Relaxed structures from a DFT study of the gas-phase oxidative addition Ru(CH2CHCH2)2 + H2O → RuH(CH2CHCH2)2(OH)

They can include metastable forms and fragments. Learned potentials proposed many of the starting structures.

A free molecule (6 C, 12 H, 1 O and 1 Ru atoms, singlet), relaxed in ωB97X-D3(BJ):
20
pbc="F F F"
Ru 0.008 -0.21 0.4
C -1.307 -1.802 -0.254
H -2.319 -1.868 0.156
H -0.699 -2.709 -0.159
C -1.055 -0.912 -1.322
H -1.83 -0.245 -1.708
C 0.314 -0.707 -1.64
H 1.004 -1.56 -1.578
H 0.59 0.049 -2.382
C -0.041 1.825 -0.383
H -0.713 2.431 0.232
H -0.165 1.976 -1.46
C 1.262 1.538 0.119
H 2.098 1.353 -0.564
C 1.35 1.186 1.471
H 0.678 1.635 2.207
H 2.268 0.743 1.867
H -1.327 0.435 0.773
O 0.291 -1.258 2.029
H -0.405 -1.901 2.195

The reactants' complex (6 C, 12 H, 1 O and 1 Ru atoms, singlet), relaxed in ωB97X-D3(BJ):
20
pbc="F F F"
Ru -0.464 0.073 0.05
C -1.089 -1.922 -0.461
H -0.938 -2.391 -1.44
H -2.116 -2.013 -0.073
C -0.016 -1.923 0.477
H 0.978 -2.281 0.183
C -0.183 -1.188 1.689
H 0.662 -1.106 2.381
H -1.165 -1.208 2.19
C 0.23 2.033 0.698
H 0.017 2.757 -0.105
H 0.04 2.423 1.703
C 1.28 1.098 0.518
H 1.852 0.722 1.373
C 1.382 0.46 -0.77
H 2.111 -0.351 -0.887
H 1.282 1.081 -1.676
O -1.483 1.133 -1.636
H -1.082 1.999 -1.792
H -1.299 0.604 -2.422
